Calculated properties

We ran HSE06 hybrid DFT on monoclinic AgAtMn<sub>14</sub>S<sub>14</sub> (C2, no. 5) and found that its calculated energy gap is 3.13 eV.
When CaMg7O8 (Fmmm) is calculated with HSE06 hybrid DFT, the average volume per atom is 9.9 Å^3/atom.
We ran r2SCAN+rVV10 on the (001) surface of SbTe5 (P2/m) and found that its work function is 4.76 eV.
When orthorhombic FeLi<sub>2</sub>O<sub>4</sub>Ti (Imma, no. 74) is calculated with r2SCAN+U, the average volume per atom is 9.3 Å^3/atom.